DFT results

compound  space group  functional  result
AlSiO3(OH)  P21/c  DFT-r2SCAN  rms vibrational amplitude of aluminum along a single axis at T = 298 K 0.056 angstrom; rms vibrational amplitude of hydrogen along a single axis at T = 298 K 0.121 angstrom; rms vibrational amplitude of silicon along a single axis at T = 298 K 0.055 angstrom; rms vibrational amplitude of oxygen along a single axis at T = 298 K 0.061 angstrom
PtSeS  P3m1  r2SCAN+rVV10  rms vibrational amplitude of platinum along a single axis at T = 298 K 0.069 angstrom; rms vibrational amplitude of selenium along a single axis at T = 298 K 0.076 angstrom; rms vibrational amplitude of sulfur along a single axis at T = 298 K 0.078 angstrom
Ca2NAt  R-3m  DFT-r2SCAN  rms vibrational amplitude of calcium along a single axis at T = 298 K 0.095 angstrom; rms vibrational amplitude of nitrogen along a single axis at T = 298 K 0.097 angstrom; rms vibrational amplitude of astatine along a single axis at T = 298 K 0.101 angstrom
SrAu2S2  I41/amd  r2SCAN+rVV10  rms vibrational amplitude of strontium along a single axis at T = 298 K 0.128 angstrom; rms vibrational amplitude of gold along a single axis at T = 298 K 0.138 angstrom; rms vibrational amplitude of sulfur along a single axis at T = 298 K 0.127 angstrom
Ca2YBiO6  R3  DFT-r2SCAN  rms vibrational amplitude of calcium along a single axis at T = 298 K 0.081 angstrom; rms vibrational amplitude of yttrium along a single axis at T = 298 K 0.066 angstrom; rms vibrational amplitude of bismuth along a single axis at T = 298 K 0.058 angstrom; rms vibrational amplitude of oxygen along a single axis at T = 298 K 0.086 angstrom
LiTiO(AsO4)  Pnma  DFT-r2SCAN  rms vibrational amplitude of lithium along a single axis at T = 298 K 0.157 angstrom; rms vibrational amplitude of titanium along a single axis at T = 298 K 0.069 angstrom; rms vibrational amplitude of arsenic along a single axis at T = 298 K 0.066 angstrom; rms vibrational amplitude of oxygen along a single axis at T = 298 K 0.096 angstrom
Sr4MoO6  C2/c  r2SCAN+U  rms vibrational amplitude of strontium along a single axis at T = 298 K 0.083 angstrom; rms vibrational amplitude of molybdenum along a single axis at T = 298 K 0.062 angstrom; rms vibrational amplitude of oxygen along a single axis at T = 298 K 0.089 angstrom
Li4SeO5  C2/c  DFT-r2SCAN  rms vibrational amplitude of lithium along a single axis at T = 298 K 0.109 angstrom; rms vibrational amplitude of selenium along a single axis at T = 298 K 0.066 angstrom; rms vibrational amplitude of oxygen along a single axis at T = 298 K 0.085 angstrom
DyNi4Cd  F-43m  DFT-r2SCAN  rms vibrational amplitude of dysprosium along a single axis at T = 298 K 0.071 angstrom; rms vibrational amplitude of nickel along a single axis at T = 298 K 0.075 angstrom; rms vibrational amplitude of cadmium along a single axis at T = 298 K 0.081 angstrom
Zn3GaCr8S16  R3m  DFT-r2SCAN  rms vibrational amplitude of zinc along a single axis at T = 298 K 0.089 angstrom; rms vibrational amplitude of gallium along a single axis at T = 298 K 0.080 angstrom; rms vibrational amplitude of chromium along a single axis at T = 298 K 0.073 angstrom; rms vibrational amplitude of sulfur along a single axis at T = 298 K 0.077 angstrom
Nb3Sb2Te5  I-43m  DFT-r2SCAN  rms vibrational amplitude of niobium along a single axis at T = 298 K 0.058 angstrom; rms vibrational amplitude of antimony along a single axis at T = 298 K 0.069 angstrom; rms vibrational amplitude of tellurium along a single axis at T = 298 K 0.069 angstrom
MgZnZrO4  Imma  DFT-r2SCAN  rms vibrational amplitude of magnesium along a single axis at T = 298 K 0.076 angstrom; rms vibrational amplitude of zinc along a single axis at T = 298 K 0.078 angstrom; rms vibrational amplitude of zirconium along a single axis at T = 298 K 0.068 angstrom; rms vibrational amplitude of oxygen along a single axis at T = 298 K 0.073 angstrom